Task: estimate the DD-r2SCAN result for a Mo_Al center in α-Al2O3 (R-3c, No. 167) (μ_tot(q = -1) = 2 μB, μ_tot(q = -2) = 1 μB).
Answer: (-/2-) charge transition level above the VBM 9.06 eV and (-/2-) charge transition level below the CBM 1.09 eV

Task: estimate the DFT-r2SCAN result for B on C's site next to Mg on Si's site in 4H-SiC (P63mc) (in its lowest form at each charge) (remark: its two charges lie on unlike sites or axes; not checked against measurements).
Answer: (-/2-) charge transition level above the VBM 1.53 eV, shift per unit pressure of the (-1/-2) defect level measured from the valence band edge, ET − EV 6 meV/GPa and d(EC − ET)/dp, -1/-2 level -4 meV/GPa